Computed values

BiCdNa (P6$_{3}$mc, #186) by r2SCAN+rVV10 => incompressibility 37 GPa
TiFeN (P4/nmm, #129) by DFT (r2SCAN) => maximum magnetic moment on an individual atom 2.67 Bohr magnetons, magnetic polarization J 0.00 T, absolute value of the spin polarization at E$_{F}$ 0.00 %, magnetic energy difference ΔE = E$_{other}$ − E$_{FM}$ (lowest-energy other order) -25 meV per magnetic atom
Gd2Zr2O7 (Fd-3m) by DFT (r2SCAN) => atomic volume 13.4 Å³ per atom
V$_{3}$Al$_{2}$GaO$_{12}$ (0 1 $\bar{1}$) surface (P$\bar{1}$, #2) by DFT (r2SCAN) => surface energy σ 0.56 J/m2
LuLa$_{3}$O$_{6}$ (Ia$\bar{3}$, #206) by DFT (r2SCAN) => ΔH$_{f}$ -3.69 eV per atom
InAsSe3 (Fdd2) by r2SCAN+rVV10 => density 5.42 g/cm^3, decomposition energy (negative if stable) -9 meV/atom, E$_{coh}$ 3.18 eV per atom
CdMn2WO6 (P-1) by r2SCAN+U+rVV10 => density 6.76 g/cm^3
Mn$_{2}$BiO$_{6}$ (P$\bar{3}$1m, #162) by r2SCAN+U => density 6.87 g/cm^3, decomposition energy (negative if stable) -12 meV/atom
CrNi$_{2}$CuO$_{6}$ (I4$_{1}$/amd, #141) by r2SCAN+U => net magnetization 0.00 μB per atom
WIn$_{3}$N$_{5}$ (P2$_{1}$, #4) by DFT (r2SCAN) => density 6.74 g/cm^3, decomposition energy (negative if stable) 94 meV/atom
Cr$_{2}$Ca$_{3}$O$_{7}$ (Cmc2$_{1}$, #36) by r2SCAN+U => net magnetization 0.00 μB per atom
In$_{2}$Be$_{3}$O$_{4}$ (P$\bar{4}$m2, #115) by DFT (r2SCAN) => ΔH$_{f}$ -2.13 eV per atom
CoNiBa$_{2}$N$_{2}$ (C2/m, #12), double counting: fixed, bands: pbesol, kelvin: 600 by PBEsol+DMFT at 600 K with a fixed double counting => magnetic-ion PDOS normalized to the total DOS at the poorer DMFT gap edge (0 when the gap is absent or determined by a wide band) 0.00 %
Au$_{5}$Ti$_{3}$Sr (P2$_{1}$/m, #11) by DFT (r2SCAN) => maximum magnetic moment on an individual atom 1.16 Bohr magnetons, magnetic polarization J 0.00 T, absolute value of the spin polarization at E$_{F}$ 0.00 %, magnetic energy difference ΔE = E$_{other}$ − E$_{FM}$ (lowest-energy other order) -9 meV per magnetic atom
GaWRu$_{2}$ (Fm$\bar{3}$m, #225) by DFT (PBEsol) => atomic volume 14.0 Å³ per atom
V$_{4}$SiAs$_{4}$ (P4/mmm, #123) by r2SCAN+rVV10 => density 5.96 g/cm^3, decomposition energy (negative if stable) 389 meV/atom, E$_{coh}$ 4.31 eV per atom, electronic density of states at the Fermi level N(E$_{F}$) 0.47 per eV per atom
CaGeP$_{2}$ (I$\bar{4}$2d, #122) by r2SCAN+rVV10 => density 3.20 g/cm^3, decomposition energy (negative if stable) 95 meV/atom, E$_{coh}$ 3.98 eV per atom
GeV2S4 (Fd-3m) by hybrid DFT (HSE06) => calculated smallest direct gap 0.33 eV
ZnAt$_{2}$ (01$\bar{1}$2) surface (P$\bar{3}$m1, #164) by DFT (r2SCAN) => surface energy σ 0.05 J/m2
Fe$_{2}$Bi$_{4}$O$_{9}$ (Pc, #7) by r2SCAN+U => maximum magnetic moment on an individual atom 3.80 Bohr magnetons, magnetic polarization J 0.00 T, magnetic energy difference ΔE = E$_{other}$ − E$_{FM}$ (lowest-energy other order) -67.3 meV per magnetic atom
GaSnNO4 (Pmn21) by r2SCAN+rVV10 => density 5.09 g/cm^3, decomposition energy (negative if stable) 49 meV/atom, E$_{coh}$ 4.83 eV per atom
AuCrF7 (P-1) by r2SCAN+U+rVV10 => density 5.20 g/cm^3, decomposition energy (negative if stable) 28 meV/atom
MnAcN$_{2}$ (I$\bar{4}$2d, #122) by DFT (r2SCAN) => net magnetization 0.00 μB per atom
In$_{2}$W$_{3}$Ti$_{5}$ (Cmmm, #65) by DFT (r2SCAN) => calculated band gap 0.00 eV